Simulation summary

| Formula | Symmetry | System | Theory | Average nearest-neighbor distance [Å] | Average distance from the W site to its first coordination shell [Å] |
|---|---|---|---|---|---|
| W3Nb3Al2C4 | P3m1 | on the lattice of Ti3Nb3Al2C4 | r²SCAN | 2.275 | 2.158 |